Calculated properties

Formula; Symmetry; Theory; Result; experimental value
Ni2SiO4; Pnma; r²SCAN+U; "theoretical density 4.89 g cm⁻³; decomposition energy (negative if stable) -8 meV per atom"; density = 4.917 g/cm³ (olivine, 298 K, X-ray diffraction)
NdNiO3; Pnma; PBE; "theoretical density 7.34 g cm⁻³; decomposition energy (negative if stable) -22 meV per atom; N(EF) 0.33 per eV per atom"; -
RuO2F2; Fdd2; r²SCAN; "theoretical density 4.95 g cm⁻³; cohesive energy (E_coh) 4.04 eV atom⁻¹; N(EF) 0.268 per eV per atom"; -
Cu2MgO4; R-3m; r²SCAN+rVV10; "theoretical density 5.33 g cm⁻³; decomposition energy (negative if stable) 175 meV per atom; cohesive energy (E_coh) 4.24 eV atom⁻¹"; -
La4Zr3O12; R3; r²SCAN; "theoretical density 6.19 g cm⁻³; decomposition energy (negative if stable) 112 meV per atom; cohesive energy (E_coh) 7.19 eV atom⁻¹"; -
K2MgCrF6; P4/mmm; r²SCAN+U; "theoretical density 3.28 g cm⁻³; decomposition energy (negative if stable) 34 meV per atom"; -
CaCoAsH; P4/nmm; r²SCAN; "theoretical density 4.89 g cm⁻³; decomposition energy (negative if stable) 7 meV per atom; cohesive energy (E_coh) 3.68 eV atom⁻¹; N(EF) 0.29 per eV per atom"; -
CaLuAgTe3; Imm2; r²SCAN; "theoretical density 6.52 g cm⁻³; cohesive energy (E_coh) 3.93 eV atom⁻¹"; -
Zr3N2Se2I2; P-3m1; r²SCAN+rVV10; "theoretical density 5.79 g cm⁻³; decomposition energy (negative if stable) 17 meV per atom; cohesive energy (E_coh) 5.60 eV atom⁻¹"; -
Sc3Co2CuC3; Cccm; r²SCAN; "theoretical density 4.94 g cm⁻³; cohesive energy (E_coh) 5.71 eV atom⁻¹; N(EF) 0.29 per eV per atom"; -
Na3FeO2; Fmmm; r²SCAN; "theoretical density 2.49 g cm⁻³; decomposition energy (negative if stable) 88 meV per atom; cohesive energy (E_coh) 3.50 eV atom⁻¹"; -
strontium hexaborate; P1; r²SCAN; "theoretical density 3.82 g cm⁻³; cohesive energy (E_coh) 6.61 eV atom⁻¹"; -
YScGe; I4/mmm; r²SCAN; "theoretical density 4.92 g cm⁻³; decomposition energy (negative if stable) -31 meV per atom; cohesive energy (E_coh) 4.86 eV atom⁻¹; N(EF) 0.53 per eV per atom"; -
Mg3AlBN4; P2/m; r²SCAN; "theoretical density 2.62 g cm⁻³; decomposition energy (negative if stable) 9 meV per atom; cohesive energy (E_coh) 4.96 eV atom⁻¹"; Mg3AlBN4 (rhombohedral): density = 2.58 g/cm³ (X-ray density)
SrPt2Bi2; P21/m; r²SCAN+rVV10; "theoretical density 11.81 g cm⁻³; decomposition energy (negative if stable) 25 meV per atom; cohesive energy (E_coh) 4.47 eV atom⁻¹; N(EF) 0.40 per eV per atom"; -
MnB; I41/amd; r²SCAN; "theoretical density 6.50 g cm⁻³; decomposition energy (negative if stable) 12 meV per atom; cohesive energy (E_coh) 5.17 eV atom⁻¹; N(EF) 0.29 per eV per atom"; MnB (Pnma): density = 6.2 g/cm³ (288 K)